DFT results

* (Be, Ti) co-doped layered hexagonal AlN with 25% Be and 25% Ti on the cation sites, layers held flat, fully relaxed, single Al$_{24}$Be$_{12}$Ti$_{12}$N$_{48}$ SQS: r²SCAN+rVV10 effective coordination number around N 4.2, mean bond distance of N to its bonded neighbours 1.908 Å
* (Sr, Ge) co-doped layered hexagonal GaN with 16.7% Sr and 16.7% Ge on the cation sites, layers held flat, fully relaxed, single Ga$_{32}$Sr$_8$Ge$_8$N$_{48}$ SQS: r²SCAN+rVV10 effective coordination number around N 3.1, mean bond distance of N to its bonded neighbours 1.946 Å
* zinc blende AlN co-doped with 25% Be and 25% Zr on the cation sites, fully relaxed, single Al$_{24}$Be$_{12}$Zr$_{12}$N$_{48}$ SQS: r²SCAN+rVV10 effective coordination number around N 3.8, mean bond distance of N to its bonded neighbours 1.906 Å
* rock salt AlN with In on 8.33% of the cation sites and Gd on 8.33% of the cation sites, stress-free, one quasi-random Al40In4Gd4N48 cell: r²SCAN+rVV10 effective coordination number around N 5.5, mean bond distance of N to its bonded neighbours 2.072 Å
* zinc blende GaN with Be on 16.7% of the cation sites and Si on 16.7% of the cation sites, stress-free, one quasi-random Ga32Be8Si8N48 cell: r²SCAN+rVV10 effective coordination number around N 3.8, mean bond distance of N to its bonded neighbours 1.866 Å
* (Ga, Lu) co-doped layered hexagonal AlN with 16.7% Ga and 16.7% Lu on the cation sites, layers held flat, fully relaxed, single Al$_{32}$Ga$_8$Lu$_8$N$_{48}$ SQS: r²SCAN+rVV10 effective coordination number around N 4.3, mean bond distance of N to its bonded neighbours 1.990 Å
* antipolar orthorhombic ZrO$_2$ (Pbca) with 12.5% of the cations replaced by V and 6.25% of the anions by N, fully relaxed, single Zr$_{28}$V$_4$O$_{60}$N$_4$ SQS: r²SCAN+rVV10 effective coordination number around N 1.0, mean bond distance of N to its bonded neighbours 1.629 Å
* (Ca, Hf) co-doped layered hexagonal AlN with 16.7% Ca and 16.7% Hf on the cation sites, layers held flat, ε$_{xx}$ = ε$_{yy}$ = +2% referred to the wurtzite phase's (0001) plane, one SQS realization, Al$_{32}$Ca$_8$Hf$_8$N$_{48}$: r²SCAN+rVV10 effective coordination number around N 3.6, mean bond distance of N to its bonded neighbours 1.951 Å
* (Be, Sn) co-doped layered hexagonal AlN with 12.5% Be and 12.5% Sn on the cation sites, layers held flat, fully relaxed, single Al$_{36}$Be$_6$Sn$_6$N$_{48}$ SQS: r²SCAN+rVV10 effective coordination number around N 4.1, mean bond distance of N to its bonded neighbours 1.929 Å
* (Ca, Ti) co-doped layered hexagonal GaN with 8.33% Ca and 8.33% Ti on the cation sites, layers held flat, ε$_{xx}$ = ε$_{yy}$ = +2% referred to the wurtzite phase's (0001) plane, one SQS realization, Ga$_{40}$Ca$_4$Ti$_4$N$_{48}$: r²SCAN+rVV10 effective coordination number around N 3.3, mean bond distance of N to its bonded neighbours 1.921 Å